compound; case; functional; remark; result
aqueous Si-Si bond oxidation by H2O2 with added HCl in the Si(SiH3)3-SiH3 cluster used to model silicon; +3 explicit H2O, [preassociated etchant] = 1 M, one-step oxidation; r2SCAN-D4/SMD//B3LYP-D4; "this method missed its lab check; another saddle is lower in this method"; "Gibbs free energy barrier at 25 °C (largest rise from the reactants or any preceding minimum) 96.2 kJ/mol; log10 of the Eyring rate constant per bond (s⁻¹) at 25 °C and 1 M preassociated etchant -4.1"
aqueous Ge(SiH3)3-OH + H3PO4 reaction (Ge–O cleavage, SiGe cluster model); 1 M etchant, +3 explicit H2O, direct reaction, no adduct formed; ωB97M-V/C-PCM//B3LYP-D4; this method missed its lab check; "Gibbs free energy barrier at 25 °C (largest rise from the reactants or any preceding minimum) 58.5 kJ/mol; decadic logarithm of the Eyring–Polanyi rate per bond in s⁻¹ at 25 °C with etchant at 1 mol dm⁻³ 2.6"
reaction of the F⁻ anion with Zr(OH)3–OZr(OH)3 (model compound for ZrO2) that cleaves the Zr–O linkage in water; no further explicit waters, etchant at 1 mol/L, an alternative to the lowest path found, a path on which the metal first binds the new group; LC-ωPBE-D3(BJ)/SMD//B3LYP-D4; "this method missed its lab check; the metal has fewer neighbors than in many solids, so may react far more easily than its film; the metal may hold too few waters; with so few waters the barrier may be far off; ωB97M-V's barriers on metals are below measured ones; forms with a further bridge, which can be much lower, were left out"; Gibbs free energy barrier at 25 °C (largest rise from the reactants or any preceding minimum) 94.5 kJ/mol
Zn(OH)(H2O)2-SeH + H2O2 reaction in water (Zn–Se bond oxidation, cluster model of ZnSe); microsolvated by 3 additional H2O, etchant at 1 M, multistep oxidative route, not the lowest identified; ωB97M-V/C-PCM//B3LYP-D4; "this method missed its lab check; rough, as a constrained structure stands in for a saddle; probably too high, as this functional overestimates saddles with a long O-O bond; the metal has fewer neighbors than in many solids, so may react far more easily than its film; the metal may hold too few waters; ωB97M-V's barriers on metals are below measured ones"; Gibbs free energy barrier at 25 °C (largest rise from the reactants or any preceding minimum) 117.8 kJ/mol
the aqueous cleavage of the Si-O bond of Si(OSiH3)(OH)F-OSiH3 (a cluster model of SiO2) by H2F3⁻; 3 further explicit waters, etchant at 1 mol/L, associative path; r2SCAN-D4/SMD//B3LYP-D4; this method missed its lab check; "Gibbs free energy barrier at 25 °C (largest rise from the reactants or any preceding minimum) 30.9 kJ/mol; decadic logarithm of the Eyring–Polanyi rate per bond in s⁻¹ at 25 °C with etchant at 1 mol dm⁻³ 7.4"
aqueous oxidation of the Si-H bond of SiH(SiH3)2-H (a cluster model of silicon) by H2O2 with HF; +3 explicit H2O, [preassociated etchant] = 1 M, one-step oxidation; r2SCAN-D4/SMD//B3LYP-D4; "this method missed its lab check; another saddle is lower in this method"; "Gibbs free energy barrier at 25 °C (largest rise from the reactants or any preceding minimum) 103.6 kJ/mol; log10 of the Eyring rate constant per bond (s⁻¹) at 25 °C and 1 M preassociated etchant -5.3"
the aqueous cleavage of the Ge-O bond of Ge(OH)F2-OSiH3 (a cluster model of SiGe's oxide) by acid hydrolysis with H3O⁺; 3 further explicit waters, etchant at 1 mol/L, associative path; LC-ωPBE-D3(BJ)/SMD//B3LYP-D4; "this method missed its lab check; probably too high, as the hydronium must stay beside the bond"; "Gibbs free energy barrier at 25 °C (largest rise from the reactants or any preceding minimum) 55.9 kJ/mol; decadic logarithm of the Eyring–Polanyi rate per bond in s⁻¹ at 25 °C with etchant at 1 mol dm⁻³ 3.0"
cleavage of the Si–N bond of the silicon nitride cluster model Si(NH2)2(OH)-NHSiH3 by HF in aqueous solution; with 1 more explicit water and 1 M etchant, adduct-forming associative path; ωB97M-V/C-PCM//B3LYP-D4; "this method missed its lab check; probably overstates the barrier, as another protonated group would leave first; ωB97M-V's Si-N barriers are far below those from measured etch rates"; "Gibbs free energy barrier at 25 °C (largest rise from the reactants or any preceding minimum) 78.4 kJ/mol; decadic logarithm of the Eyring–Polanyi rate per bond in s⁻¹ at 25 °C with etchant at 1 mol dm⁻³ -0.9"
oxidation of the germanium model compound Ge(OH)2F–GeH3 at its Ge–Ge bond by the HO2⁻ anion in water; with 3 extra water molecules treated explicitly, 1 mol L⁻¹ etchant, oxidation via a multistep mechanism; PBE0-D3(BJ)/SMD//B3LYP-D4; "this method missed its lab check; ωB97M-V's barriers for Ge and SiGe are far above those from measured etch rates"; "Gibbs free energy barrier at 25 °C (largest rise from the reactants or any preceding minimum) 62.4 kJ/mol; decadic logarithm of the Eyring–Polanyi rate per bond in s⁻¹ at 25 °C with etchant at 1 mol dm⁻³ 1.9"
reaction of aqueous HF2⁻ and NH4⁺ with Si(OSiH3)(SiH3)2-H that breaks its Si-H bond (a cluster representing the native oxide on silicon); extra explicit H2O: 3, etchant: 1 mol/L, preassociated, mechanism: associative; PBE0-D3(BJ)/SMD//B3LYP-D4; this method missed its lab check; "Gibbs free energy barrier at 25 °C (largest rise from the reactants or any preceding minimum) 61.9 kJ/mol; log10 of the Eyring rate constant per bond (s⁻¹) at 25 °C and 1 M preassociated etchant 2.0"
aqueous cleavage of the Si-O bond of Si(OH)3-OAl(OH)3⁻ (a cluster model of a silicate of Al) by HF with H3O⁺; associative alternative to the most favorable pathway found, 1 M etchant as a preformed complex, 3 added explicit waters; LC-ωPBE-D3(BJ)/SMD//B3LYP-D4; "this method missed its lab check; the metal has fewer neighbors than in many solids, so may react far more easily than its film; the metal may hold too few waters; forms with a further bridge, which can be much lower, were left out"; Gibbs free energy barrier at 25 °C (largest rise from the reactants or any preceding minimum) 52.9 kJ/mol
the aqueous cleavage of the Si-N bond of Si(CH3)(OH)2-NHSiH3 (a cluster model of SiCN) by H2F3⁻; 3 further explicit waters, etchant at 1 mol/L, an alternative to the lowest path found, associative path; r2SCAN-D4/SMD//B3LYP-D4; "this method missed its lab check; ωB97M-V's Si-N barriers are far below those from measured etch rates"; Gibbs free energy barrier at 25 °C (largest rise from the reactants or any preceding minimum) 51.7 kJ/mol